DFT results

DFT (LDA) predicts that the (100) surface of AgCuAl (space group I4mm) (4.7 Å film) (remark: doubtful: it includes the strain energy of another functional's geometry) has an E_surf of 1.60 J/m2. DFT-r2SCAN predicts that the La3AuGa2(1 1 0) surface (space group P4/mmm) (5.3 Å thick film) has an E_surf of 0.82 J/m2. MACE-MPA-0 (machine-learned potential) predicts that the Cd3HgO4(1 1 0) surface (space group Pmn21) (9.6 Å thick film) has an E_surf of 0.54 J/m2. DFT-PBEsol predicts that the MgAgBi(0 0 1) surface (space group P4/nmm) (13.7 Å thick film) has an E_surf of 0.33 J/m2. DFT-PBEsol predicts that the (11-20) surface of PtPd (space group P-6m2) (12.2 Å film) has an E_surf of 2.10 J/m2. r²SCAN+rVV10 predicts that the PdGeBi(1 0 0) surface (space group C2/m) (8.8 Å thick film) (remark: doubtful: it includes the strain energy of another functional's geometry) has an E_surf of 0.68 J/m2. DFT-r2SCAN predicts that the TiPd5Cu2(1 0 0) surface (space group I4/mmm) (3.9 Å thick film) has an E_surf of 1.74 J/m2. DFT-r2SCAN gives the SrLaAuSTe2(0 1 0) surface (space group Cmcm) (21.6 Å thick film) an E_surf of 0.57 J/m2. SevenNet-l3i5 (machine-learned potential) predicts that the TaNb2W3(1 1 0) surface (space group P4/mmm) (9.1 Å thick film) has an E_surf of 2.78 J/m2. DFT-r2SCAN gives the α-TeVO4(0 0 1) surface (6.0 Å thick film) an E_surf of 0.51 J/m2. DFT-PBEsol predicts that the (010) surface of Hf6C5O (space group C2/m) (4.9 Å film) has an E_surf of 4.37 J/m2. DFT-r2SCAN predicts that the MoIr2Al(1 1 0) surface (space group P4/mmm) (4.0 Å thick film) has an E_surf of 2.85 J/m2. MACE-MPA-0 (machine-learned potential) predicts that the (0 1 0) facet of CaO2 (calcium peroxide) (space group C2/c) (5.3 Å thick film) has an E_surf of 1.56 J/m2. EAM (force field) predicts that the CoNi2Cu5(11-20) surface (space group R3m) (6.2 Å thick film) has an E_surf of 1.86 J/m2. DFT-PBEsol gives the MoCoNi2Si5(1 0 0) surface (space group Imm2) (7.6 Å thick film) an E_surf of 1.78 J/m2. HISS gives the (100) surface of BaRh2Zn2 (space group I4/mmm) (4.5 Å film) (remark: doubtful: it includes the strain energy of another functional's geometry) an E_surf of 0.98 J/m2.